Simulation summary

HSE06@PBE predicts that the (11-20) surface of KNaF2 (R-3m) (3.5 Å film) has a valence band maximum below the vacuum level of 7.9 eV.

PBEsol gives Al at the Cu position in CuTi2S4 (I4_1/amd) (sublattice concentration 1/4) an average DOS within approximately ±0.4 eV of the Fermi level of 0.542 states/eV per atom.

PBE+D3(BJ) predicts that a two-dimensional (2D) nanosheet of Janus PtSSe (thickness of 3 layers) has an energy of cleavage of 0.7 J m-2.

SevenNet-0+D3(BJ) (machine-learned potential) gives a neutral O vacancy defect (next to 3 Nb) in B-Nb2O5 (28-atom supercell, O-rich conditions) a defect formation energy of 5.0 eV.